DFT results

When Ca on La's site next to F on O's site in rhombohedral LaAlO3 (space group R-3c) (in its lowest form at each charge) is calculated with DD-r2SCAN (remark: rough, as the host's stress is far from linear; depends on the cell's size; not checked against measurements), the pressure coefficient of the transition level's height above the valence band (+1/0) is -5 meV/GPa and the pressure coefficient of the transition level's depth below the conduction band (+1/0) is -4 meV/GPa.
We ran DD-r2SCAN on the magnesium-nitrogen pair (Mg_Si–N_O) in alpha-quartz silica (space group P3221) (in its lowest form at each charge) (remark: depends on the cell's size; not checked against measurements) and found that its pressure coefficient of the transition level's height above the valence band (+2/+1) is -115 meV/GPa and its pressure coefficient of the transition level's depth below the conduction band (+2/+1) is 244 meV/GPa.